## Rb4PtPd in R-3m
PET-OMat-S (machine-learned potential) results
VRH shear modulus G: 4.26 GPa
VRH-averaged elastic modulus E: 11.40 GPa
single-crystal elastic constant C11: 16.99 GPa
single-crystal elastic constant C12: 8.47 GPa
single-crystal elastic constant C13: 9.57 GPa
single-crystal elastic constant C33: 15.83 GPa

## orthorhombic MgZnSeTe in Pmm2, (001) in-plane biaxial strain of +1.5%, no out-of-plane cell relaxation
GGA-PBEsol results
directional harmonic mean hole mass ⟨1/mh*⟩⁻¹: 0.304 m_0
elastic strain energy: 3.553 meV/atom
average in-plane normal stress (+ tensile, − compressive): 1.472 GPa

## tetragonal Ba3Zr2Te7 in I4/mmm
GGA-PBE results
remark: doubtful
near-Fermi-level density of states (DOS, window half-width ≈ 0.4 eV): 0.211 states/eV per atom

## hexagonal Cs3CuO in P63/mmc, ε_[1-100] = +1%, uniaxial
GGA-PBEsol results
remark: doubtful
⟨ε⊥⟩: -0.244 %